crystal	system	theory	remark	result
a-InGaZnO4	Zn atom (bonded to 4 O and 1 H; to 4 O without the defect; 1.82 Å from the defect) at interstitial H (charge -1; as H on metal; nearest metals Ga at 1.6 Å, Zn at 1.8 Å, Zn at 2.9 Å, Ga at 3.1 Å and Zn at 3.5 Å)	LAK on r2SCAN geometries	such values missed their lab check; a learned potential made the glass; usually not the lowest form at this charge; includes a lasting rearrangement of the glass; the sign means little, as η is near 1	⁶⁷Zn quadrupole coupling constant (C_Q) -12.7 MHz
In-Ga-Zn oxide (amorphous, 1:1:2 metal atomic ratio)	Zn atom (bonded to 4 O; 3.05 Å from the defect) at interstitial H (charge -1; as H on metal; nearest metals Zn at 1.7 Å, Ga at 1.7 Å, Zn at 2.9 Å, Zn at 3.0 Å and In at 3.3 Å)	HSE06 on r2SCAN geometries	such values missed their lab check; a learned potential made the glass; usually not the lowest form at this charge; includes a lasting rearrangement of the glass	⁶⁷Zn quadrupole coupling constant (C_Q) 33.3 MHz
In-Ga-Zn oxide (amorphous, 1:1:4 metal atomic ratio)	Zn atom (bonded to 4 O; 3.50 Å from the defect) at an O vacancy holding one H (charge -1; as H on metal; the missing O was bonded to 1 In and 2 Zn; nearest metals Zn at 1.9 Å, Zn at 1.9 Å, In at 2.5 Å, Zn at 3.0 Å and Ga at 3.1 Å)	r2SCAN meta-GGA	such values missed their lab check; a learned potential made the glass; metals trap two of the electrons, and in HSE06 such forms are almost never as stable as charge +1; includes a lasting rearrangement of the glass	⁶⁷Zn quadrupole coupling constant (C_Q) 23.4 MHz; η_Q 0.36